LiBi2MnO6 (space group R3) by r²SCAN+U shifted to the HSE06 gap -> ordinary refractive index at 589 nm 3.00, index of refraction for c-polarized light (589 nm) 2.49
AgBi2TaO6 (space group P21/c) by DFT-r2SCAN -> bulk modulus B 76 GPa
Ce2Te4O11Cl2 (space group P-1) by DFT-r2SCAN -> average Bader charge of Ce 2.52 e, average Bader charge of Te 2.40 e, average Bader charge of Cl -0.69 e, average Bader charge of O -1.20 e
Tl3PaV2Se6 (space group C2/m) by r²SCAN+rVV10 -> unsigned on-site spin magnetic moment (V, w/ SOC) 2.38 μB
C17H21NO (space group P-1) by r²SCAN+rVV10 shifted to the HSE06 gap -> long-wavelength index of refraction 1.74, high-frequency dielectric constant 3.04, RI at 589 nm 1.78, birefringence Δn at long wavelengths 0.260, birefringence at 589 nm 0.307, Abbe number V_d 24
C10H10O6 (space group P-1) by r²SCAN+rVV10 -> average Bader charge of C 0.52 e, average Bader charge of H 0.20 e, average Bader charge of O -1.21 e
Tutton salt Rb2Mg(SO4)2·6H2O by DFT-r2SCAN -> Rb 4p orbital occupancy per atom 6.0, centroid of the occupied Rb 4p PDOS (E_VBM = 0) -8.20 eV, H 1s orbital occupancy per atom 0.4, centroid of the occupied H 1s PDOS (E_VBM = 0) -6.76 eV, S 3p orbital occupancy per atom 1.2, centroid of the occupied S 3p PDOS (E_VBM = 0) -5.51 eV
Cu4Au3Al2 (space group P-1) by DFT-r2SCAN -> real part of the relative permittivity at 633 nm -11, imaginary part of the dielectric constant at a wavelength of 633 nm 9.2